{"compound": "the gas-phase ligand exchange CuI + Al(C2H5)3 → Cu(C2H5) + Al(C2H5)2I", "method": "collision-limit rate theory on ωB97M-V//ωB97X-D3(BJ)", "remark": "not checked against measurements; no saddle was found, and the real rate may be far lower; the pair may be trapped as a complex", "log10 of an upper limit on the reaction probability per collision at 100 °C in the high-pressure limit": -2.9, "log10 of an upper limit on the reaction probability per collision at 200 °C in the high-pressure limit": -2.1, "log10 of an upper limit on the reaction probability per collision at 300 °C in the high-pressure limit": -1.6, "log10 of an upper limit on the reaction probability per collision at 400 °C in the high-pressure limit": -1.2}
{"compound": "amorphous mixed oxide of indium, gallium and zinc in the atomic proportions 1:3:6", "system": "H on metal at an O vacancy holding two H (charge 0)", "method": "HSE06 on r2SCAN geometries", "remark": "such values missed their lab check, which had only other elements; a learned potential made the glass; some sites include a lasting rearrangement of the glass", "absolute ²H quadrupole coupling constant C_Q, averaged over 16 sites [MHz]": 0.063, "²H C_Q magnitude (min. of 16 sites) [MHz]": 0.033, "²H C_Q magnitude (max. of 16 sites) [MHz]": 0.088, "²H C_Q magnitude std. dev. (1σ, 16 sites) [MHz]": 0.017, "mean magnitude of the nuclear quadrupole coupling constant C_Q of ²H over the 3 sites bonded to 1 Ga and 1 Zn [MHz]": 0.072, "mean magnitude of the nuclear quadrupole coupling constant C_Q of ²H over the 3 sites bonded to 1 In and 1 Zn [MHz]": 0.045}
{"compound": "hydroxylated α-Al2O3(0001) slab bearing 15.3 bridging OH per square nanometer of surface", "system": "band of the rock of CH3 bonded to Si (4 modes per cell) at the reacting site after the step O-H* + SiMe2(NMe2)2 → O-SiMe2(NMe2)* + HNMe2, lateral cell size 1.4 nm²", "method": "r2SCAN+rVV10", "remark": "the product may have lower forms", "portion of the band attributable to the stated motion [%]": 61}
{"compound": "Y-substituted In2O3 (Ia-3, 1.56% of In atoms replaced, dopant density 4.8×10²⁰ cm⁻³)", "system": "ordered array of neutral impurities, 6 nearest-neighbor O, pure host's r2SCAN lattice, local symmetry 2, spin-orbit coupling neglected", "method": "DFT (r2SCAN)", "remark": "not checked against measurements; another form is close in energy, and other methods may prefer it", "theoretical Eg between filled and empty bands (doped supercell, sampled k-points) [eV]": 1.700}
{"compound": "amorphous InGaO_x (In/Ga = 1/2)", "system": "O atom (bonded to 2 In and 1 Ga; 2.91 Å from the defect) at an O vacancy holding two H (charge +2; as one H on metal and a hydroxyl; the missing O was bonded to 2 In and 1 Ga; nearest metals Ga at 1.9 Å, In at 2.7 Å, Ga at 3.0 Å, Ga at 3.2 Å and In at 3.4 Å)", "method": "LAK on r2SCAN geometries", "remark": "such values missed their lab check; a learned potential made the glass", "nuclear quadrupole coupling constant C_Q of ¹⁷O [MHz]": 5.46}
{"compound": "splitting of Si(CH3)F2–OSiH3 (a cluster mimicking low-k organosilica) at the Si–O bond by HF under aqueous conditions", "system": "extra explicit waters: 3, etchant: 1 M, mechanism: associative", "method": "PBE0-D3(BJ)/SMD//B3LYP-D4", "remark": "this method missed its lab check", "ΔG‡(25 °C, largest rise from reactants or any earlier minimum) [kJ mol⁻¹]": 56.0, "log10 k (Eyring, per bond, k in s⁻¹, 25 °C, 1 M etchant)": 3.0}
{"compound": "substitutional Al at the Si site near the interface between SiO2 and the polar faces of 4H-SiC", "system": "distance from interface 1 3.2 Å, within 4H-SiC, (0001) Si-face in contact with SiO2", "method": "HISS", "remark": "one site in one model; shallow levels aren't counted", "favoured charge state with the Fermi energy at the 4H-SiC VBM [e]": 0.00, "q at EF = E_CBM (4H-SiC) [e]": -1}
{"compound": "InAl7N8", "space_group": "Cm", "system": "Mn on In's site, an ordered alloy", "method": "r2SCAN with HSE06 band edges", "remark": "less sure for a partly filled d or f shell; the host's gap may be too narrow; this method missed its lab check", "(+2/+1) charge transition level above the VBM [eV]": 1.22, "(+2/+1) charge transition level below the CBM [eV]": 3.31, "(+1/0) charge transition level above the VBM [eV]": 1.83, "donor ionization energy (+1/0) [eV]": 2.70, "acceptor ionization energy (0/−1) [eV]": 2.60, "(0/−1) charge transition level below the CBM [eV]": 1.93}
{"compound": "β-Si3N4", "system": "Ag_Si defect, charge 0, spin 3/2, about Cs symmetry, nucleus: N with 2 Si at 1.67 to 1.68 Å and 1 Ag at 2.01 Å, 3.35 Å from the atom with the most spin, mean of 2 alike", "method": "DD-PBE0 on HSE06 geometries", "isotropic ¹⁴N hfcc [MHz]": 7.30, "nitrogen-14 anisotropic hyperfine parameter (A∥ − a)/2 [MHz]": 3.55, "quadrupolar coupling constant CQ for nitrogen-14 [MHz]": -2.22, "net spin within the atom's Voronoi cell [electrons]": 0.300}
{"compound": "gaseous GaH(NH3)", "system": "name: amminehydridogallium", "method": "binary-encounter-Bethe (BEB) theory on G0W0 levels//ωB97X-D3(BJ)", "remark": "not checked against measurements", "total electron-impact ionization cross section at 8 eV [Å²]": 0.284, "total electron-impact ionization cross section at 10 eV [Å²]": 1.05, "total electron-impact ionization cross section at 12 eV [Å²]": 1.79, "total electron-impact ionization cross section at 15 eV [Å²]": 2.88, "total electron-impact ionization cross section at 20 eV [Å²]": 4.43, "total electron-impact ionization cross section at 30 eV [Å²]": 6.43}
{"compound": "monoclinic HfO2", "space_group": "P21/c", "system": "(Ba_Hf + V_O) complex, most stable configuration of each charge state", "method": "DFT (r2SCAN)", "remark": "not checked against measurements", "relaxation volume in charge state 0 [Å³]": 8.2, "slope of the defect formation energy versus biaxial strain in the (001) plane (tensile positive) for charge state 0 [meV/%]": -205, "dE_f/dε (uniaxial stress ∥ [100], tensile ε > 0, q = 0) [meV/%]": -1}
{"compound": "OH-passivated Si(111) surface with every top Si atom bonded to one OH", "system": "one impact of a neutral 25 eV Ar atom, θ = 0°, aim point 0.1 Å from the topmost Si atom, impact parameters 0.70 Å to H at 2.1 Å above the top and 0.18 Å to O at 1.7 Å above the top, T = 0 K", "method": "PBEsol on r2SCAN geometries", "remark": "not checked against measurements; a longer run might end differently; one trajectory, not a mean", "net impact-induced energy change after slab relaxation, counting departed species at rest and taking the unimpacted slab plus free projectile as zero [eV]": 4.35}
{"compound": "zinc-blende InP", "system": "Ir_In defect, most stable configuration of each charge state", "method": "DD-r2SCAN", "remark": "the spin is unsure", "(+1/0) charge transition level above the VBM [eV]": 0.72, "pressure derivative of the (+1/0) level position above the valence-band maximum [meV/GPa]": -8, "d(EC − ET)/dp, +1/0 level [meV/GPa]": 96}
{"compound": "As_Ga near the interface of pseudomorphic In0.5Ga0.5As on InP(001)", "system": "2.3 Å into the In0.5Ga0.5As from interface 1, at a site bonded to 4 As, Fermi level at the VBM of In0.5Ga0.5As, against grey As and α-Ga", "method": "DFT (r2SCAN)", "remark": "one site in one model; not checked against measurements", "formation energy of the defect with charge q = +2 [eV]": 2.03, "formation energy of the defect with charge q = +1 [eV]": 1.96, "formation energy of the defect with charge q = 0 [eV]": 2.20}
{"compound": "TaN", "space_group": "Fm-3m", "system": "freestanding 0.88-nm-thick (100)-oriented thin film, 4-atomic-layer film with current flowing along [001] at 300 K", "method": "PBEsol on rescaled r2SCAN geometries", "remark": "not checked against measurements", "ballistic conductance per unit width at E − EF = -0.2 eV [G₀/nm]": 14.3, "ballistic conductance per unit width at E − EF = -0.1 eV [G₀/nm]": 14.4, "ballistic conductance per unit width at E − EF = +0.1 eV [G₀/nm]": 14.7, "ballistic conductance per unit width at E − EF = +0.2 eV [G₀/nm]": 15.1}
{"compound": "bare wurtzite ZnO(10-10)", "system": "etch step *OH + *OH → *O + H2O(g) (H2O forming from OH and a neighbouring OH; once the site has reacted with 2 HF), 1.34 nm² cell", "method": "transition-state theory on rev-vdW-DF2//r2SCAN+rVV10", "remark": "not checked against measurements; the initial surface may have a lower form; the products lie above the transition state", "log₁₀[k(25 °C)/s⁻¹] for the barrier-crossing step": -12.6, "log₁₀[k(250 °C)/s⁻¹] for the barrier-crossing step": -1.5, "log₁₀[k(600 °C)/s⁻¹] for the barrier-crossing step": 4.5}
{"compound": "O vacancy plus N close to the interface between orthorhombic-phase Hf0.5Zr0.5O2(100) and amorphous Al2O3", "system": "d_int = 0.7 Å (in a-Al2O3, from interface #1)", "method": "hybrid DFT (HSE06)", "remark": "one site in one model; the passivant doesn't stay bonded at the defect", "total spin magnetization in charge state +5 [μB]": 0.00, "distance from the N atom to its nearest bonded neighbor, O, in the +5 charge state [Å]": 1.211, "q_IAO(N), charge state +5 [e]": 0.37}
{"compound": "the aqueous cleavage of the Si-H bond of Si(CH3)3-H (a cluster model of hydrogen-rich SiC or SiCO) by water", "system": "3 further explicit waters, in pure water, direct path with no adduct", "method": "ωB97M-V/SMD//B3LYP-D4", "remark": "this method missed its lab check", "Eel(reactant complex) − Eel(separated reactants) [kJ mol⁻¹]": -18.2, "TS1 (Si–O bond making, Si–H bond breaking) ΔEel vs. infinitely separated reactants [kJ mol⁻¹]": 137.8, "ΔEel(INT, bond cleaved, new group on the central atom) vs. separated reactants [kJ mol⁻¹]": 128.8, "electronic energy of the second transition state (hydrogen transfer) with respect to the isolated reactants [kJ mol⁻¹]": 153.8, "electronic energy change from the isolated reactants to the product complex [kJ mol⁻¹]": -77.8}
{"compound": "RhAl", "space_group": "Pm-3m", "system": "S_i defect, ground-state configuration, S adjacent to 2 Al and 4 Rh, S2 gas as the S reservoir", "method": "RPBE on rescaled r2SCAN geometries", "remark": "not checked against measurements; the small cell strains the interstitial, raising its energy", "solution energy without ZPE correction [eV]": 4.69, "ΔE_sol (with r2SCAN ZPE correction) [eV]": 4.75}
{"compound": "gas-phase ligand-exchange reaction AlHCl2 + SiH4 → AlH2Cl + SiH3Cl", "method": "r2SCAN-D4//ωB97X-D3(BJ)", "remark": "not checked against measurements", "enthalpy change of the reaction at 298 K [kJ mol⁻¹]": 74.2}
{"compound": "beta-SiC", "system": "(Al_Si + V_C) complex, 3C polytype, charge 0, spin 1/2, about Cs symmetry, nucleus: Si with 3 C at 1.87 to 1.90 Å, with the most spin", "method": "hybrid DFT (HSE06)", "remark": "the isotropic part lacks core polarization", "isotropic hyperfine constant a(²⁹Si) [MHz]": -353, "axial component b of the ²⁹Si hyperfine tensor (A∥ = a + 2b) [MHz]": -46.5}
{"compound": "dissociation of adsorbed Al(CH3)3 into adsorbed Al(CH3)2 and CH3 on Al-terminated Al3Ti(110) with 6.4 preadsorbed I atoms per nm²", "system": "simulation cell of 1.4 nm² in the surface plane", "method": "harmonic transition-state theory on r2SCAN+rVV10//rev-vdW-DF2", "remark": "the same calculation in rev-vdW-DF2 missed its lab check on clean surfaces' barriers; the layer has a lower arrangement that the search missed; the layer rearranges into a higher form than its reference, and a lower one may exist", "log10 k_fwd (s⁻¹) at 200 °C": -1.0, "log10 k_fwd (s⁻¹) at 300 °C": 1.1, "log10 k_fwd (s⁻¹) at 400 °C": 2.5, "log10 of the unblocked reaction probability per gas-surface encounter at 300 °C (no blocking by the layer)": -11.1}
{"compound": "amorphous InZnO_x (In/Zn = 5/1)", "system": "O atom (neighbours In at 2.10 Å (which has 5 O), In at 2.18 Å (5 O), In at 2.33 Å (6 O)), defect-free cell from quench 1, reconstructed into a lower-energy geometry, 1 eV spectral smearing, energy scale anchored to the experimental peak of ZnO", "method": "r2SCAN with half a core hole", "remark": "not checked against measurements; a learned potential made the glass", "peak absorption cross section at the oxygen K edge (1st peak out of 3) [Mb]": 1.20, "O K-edge XAS peak cross-section (peak 2 of 3) [Mb]": 0.78, "maximum cross-section of the 3rd of 3 peaks in the O K-edge absorption spectrum [Mb]": 0.44}
{"compound": "perovskite BaTiO3 with 1 In for Ti and 1 F for O in 8 formula units", "system": "lowest arrangement found, stress-free, space group P1, pseudocubic axes a ≤ b ≤ c", "method": "r2SCAN+rVV10", "remark": "not checked against measurements", "a-axis length [Å]": 4.020, "lattice parameter b [Å]": 4.041, "length of lattice vector c [Å]": 4.055, "cell volume per formula unit [Å³]": 65.88, "average bond angle at the anions bridging octahedra [degrees]": 172.6, "maximum deviation from 90° of the angles between lattice vectors [degrees]": 0.2}
{"compound": "AlCl2F(ads) → AlCl2(ads) + F(ads) on Al-terminated D023-ZrAl3(110)", "method": "harmonic transition-state theory on RPBE//rev-vdW-DF2", "log10 k_fwd (s⁻¹) at 200 °C": 8.7, "log10 k_fwd (s⁻¹) at 300 °C": 9.5, "log10 k_fwd (s⁻¹) at 400 °C": 10.1, "log10 kb (s⁻¹ per site, unit coverages) at 300 °C": 10.7, "log10 of the reactive sticking probability at 300 °C": 0.0}
{"compound": "hydroxylated α-quartz SiO2(10-10) with 7.6 vicinal Si–OH per nm²", "system": "band of the rock of CH3 bonded to Si (the highest in wavenumber of 3 such; 3 modes per cell) at the reacting site after the step O-H* + SiMe3(NMe2) → O-SiMe3* + HNMe2, lateral cell size 1.3 nm²", "method": "DFT (PBEsol)", "remark": "not checked against measurements; the product may have lower forms", "IR intensity per cell from the dynamic dipole normal to the surface [km/mol]": 81}
{"compound": "Hf(NH2)F4 adsorbed on Hf/N-terminated HfN(100)", "method": "RPBE//rev-vdW-DF2", "remark": "the same calculation in rev-vdW-DF2 missed its lab check", "formation energy (reference phases: Hf(s), HF(g), NH3(g), H2(g)) [eV]": -10.25}
{"compound": "Cu", "space_group": "Fm-3m", "system": "ordered alloy with Ag on 1 of 16 Cu sites, neutral Cu15Ag cell of symmetry Im-3m, in tension along [110], other stresses relaxed", "method": "RPBE", "true axial stress σt under 1% tensile strain [GPa]": 1.06, "true axial stress σt under 2.5% tensile strain [GPa]": 2.35, "true axial stress σt under 5% tensile strain [GPa]": 3.55, "true axial stress σt under 6.2% tensile strain [GPa]": 3.85, "true axial stress σt under 7.5% tensile strain [GPa]": 3.95, "true axial stress σt under 8.8% tensile strain [GPa]": 3.80}
{"compound": "bare rutile GeO2(110)", "system": "ordered monolayer of the alcohol C10H5F17O (R-OH → RO* + H*, R = 1H,1H,2H,2H-perfluorodecyl, H* on a surface anion), 2.8 molecules per nm², 1 per cell", "method": "BEEF-vdW on rev-vdW-DF2 geometries", "remark": "this kind of calculation missed its lab check; sensitive to the slab's thickness; such changes were mostly too negative", "ΔWF upon coating (vacuum-level offset, band bending not included) [eV]": -0.04}
{"compound": "an extra Sn atom in amorphous SiBCN with 8% H", "system": "charge 0, mean over cells' lowest sites", "method": "DFT (r2SCAN)", "remark": "this method missed its lab check; the glass is a bond-switching model; the guest binds to a flaw of the glass in some cells", "distance from Sn to its nearest neighbor [Å]": 2.20}
{"compound": "amorphous InZnO_x (In/Zn = 1/2)", "system": "Zn atom (neighbours O at 2.06, 2.08, 2.10 and 2.12 Å; H at 1.72 Å; nearest metal Zn at 2.93 Å; 1.72 Å from the defect) at an O vacancy with one H 2.9 Å away (charge -1; as H on metal; the missing O was bonded to 4 Zn; the metals nearest to the vacant site are Zn at 1.5 Å, Zn at 1.6 Å, Zn at 1.8 Å, Zn at 2.3 Å and Zn at 3.2 Å)", "method": "HSE06 on r2SCAN geometries", "remark": "such values missed their lab check; a learned potential made the glass; it may ionize in a larger cell; metals trap two of the electrons, and in HSE06 such forms are almost never as stable as charge +1", "zinc-67 quadrupolar coupling C_Q [MHz]": -12.9, "electric field gradient asymmetry parameter": 0.28}
{"compound": "GaAs", "space_group": "F-43m", "system": "Sb substituting for As at the As-core Lomer edge dislocation, Burgers vector 1/2⟨110⟩, line along ⟨110⟩, glide plane (001), core structure: 5/7 ring, one defect per 16.0 Å of line", "method": "HSE06 on r2SCAN geometries", "remark": "the same calculation in r2SCAN missed its lab check in Si; the crystal between the cell's cores is strongly sheared", "binding energy to the dislocation in charge state 0 (positive = attractive) [eV]": 0.40}